Compound  Space group  Case  Functional  Remark  Result  expt.
TiNbSiC  P-6m2  on the lattice of TiNbGaC  r²SCAN  -  near-Fermi-level density of states (DOS, window half-width ≈ 0.2 eV) 0.465 states/eV per atom  -
PdYBa2O6  Fm-3m  -  HSEsol  -  near-Fermi-level density of states (DOS, window half-width ≈ 0.2 eV) 0.793 states/eV per atom  -
PdNiP  P-62m  -  GGA-PBEsol  doubtful: it relaxed to a cell whose proportions differ from the given one's by over 8%  near-Fermi-level density of states (DOS, window half-width ≈ 0.2 eV) 0.649 states/eV per atom  -
NiCaSi2  R-3m  -  DFT-LDA  -  near-Fermi-level density of states (DOS, window half-width ≈ 0.2 eV) 0.301 states/eV per atom; Fermi velocity averaged over the Fermi surface 6.743 10⁵ m/s; free-carrier plasma energy averaged over all directions 4.821 eV; intraband plasma frequency ωp (E ∥ ab) 5.244 eV; c-axis unscreened plasma energy 3.837 eV; orientationally averaged ρλ figure of merit 15.64 10⁻¹⁶ Ω m²  -
SnAu4Ag  F-43m  -  HSE  -  near-Fermi-level density of states (DOS, window half-width ≈ 0.2 eV) 0.469 states/eV per atom  -
CSi3  P-6m2  -  GGA-PBEsol  -  near-Fermi-level density of states (DOS, window half-width ≈ 0.2 eV) 0.241 states/eV per atom  -
Mo3Ta2Nb  Cmm2  -  r2SCAN+SOC  -  near-Fermi-level density of states (DOS, window half-width ≈ 0.2 eV) 0.739 states/eV per atom  -
Cr2N (dichromium nitride)  P63/mmc  -  DFT-LDA  -  near-Fermi-level density of states (DOS, window half-width ≈ 0.2 eV) 1.052 states/eV per atom  -
Ru5NbSi4  P4/mmm  -  WC  -  near-Fermi-level density of states (DOS, window half-width ≈ 0.2 eV) 0.393 states/eV per atom  -
TaHf2C2N  I4mm  -  EV93  -  near-Fermi-level density of states (DOS, window half-width ≈ 0.2 eV) 0.253 states/eV per atom; free-carrier plasma energy averaged over all directions 6.299 eV; intraband plasma frequency ωp (E ∥ ab) 7.026 eV; c-axis unscreened plasma energy 4.506 eV; orientationally averaged ρλ figure of merit 10.63 10⁻¹⁶ Ω m²; ab-plane ρ × λ 8.832 10⁻¹⁶ Ω m²  -
Ta3Al2Si4  C2  -  vdW-DF3-opt1  -  near-Fermi-level density of states (DOS, window half-width ≈ 0.2 eV) 0.201 states/eV per atom  -
Fe (iron)  Fm-3m  under 2.5 GPa  GGA-PBEsol  doubtful  near-Fermi-level density of states (DOS, window half-width ≈ 0.2 eV) 1.582 states/eV per atom; Fermi velocity averaged over the Fermi surface 3.811 10⁵ m/s; polycrystalline shear modulus in the Voigt-Reuss-Hill approximation 200.3 GPa; polycrystalline Young's modulus (Hill) 500.4 GPa; single-crystal elastic constant C11 490.4 GPa; single-crystal elastic constant C12 252.8 GPa  Fe (Im-3m) at ambient pressure: shear modulus = 81.6 GPa (293 K, soft); Fe (α, Im-3m) at ambient pressure: Young's modulus = 200 GPa
Ga2ZrMg  P4/mmm  -  DFT-LDA  -  near-Fermi-level density of states (DOS, window half-width ≈ 0.2 eV) 0.321 states/eV per atom; Fermi velocity averaged over the Fermi surface 6.862 10⁵ m/s  -
MoSiC2  P63mc  -  AM05  -  near-Fermi-level density of states (DOS, window half-width ≈ 0.2 eV) 0.341 states/eV per atom  -
Au3SF2  Immm  +1.6% uniaxial strain along [100]  HSE06+D3(BJ)  -  near-Fermi-level density of states (DOS, window half-width ≈ 0.2 eV) 0.164 states/eV per atom; ΔE vs. the undeformed cell 1.049 meV/atom; uniaxial tensile stress (negative in compression) 1.283 GPa  -
In2NAs  P3m1  biaxial ε∥ = +3%, (10-10) plane  DFT-LDA  -  near-Fermi-level density of states (DOS, window half-width ≈ 0.2 eV) 0.203 states/eV per atom; ΔE vs. the undeformed cell 15.18 meV/atom; avg. in-plane stress (+ = tension) 3.723 GPa  -